Simulation summary

Calculations on the (100) surface of TiCo in Pnma (10.4 Å film) with HISS (remark: doubtful: it includes the strain energy of another functional's geometry) yield a surface energy of 2.58 J/m².
With PET-MAD-S 1.6 (machine-learned potential), we obtain for a neutral Au-site vacancy (VAu) (site 3 of 5) in tetragonal Au12Ag3Ga in #123 (32-atom cell, μi = μi(pure element)) a formation energy of 0.66 eV.